| Formula | System | Functional | Mg Bader charge (ground state) [e] | Q_Bader of Mg (final state, incl. core-hole charge) [e] |
|---|---|---|---|---|
| bare (100) face of MgO | surface Mg atom (bonded to H and 5 O; level with the adsorbate-free surface's top heavy atom; one of 2 alike) beside intact adsorbed SiH3(NiPr2), 0.71 nm⁻² coverage | r²SCAN on r²SCAN+rVV10 geometries | 1.67 | 2.25 |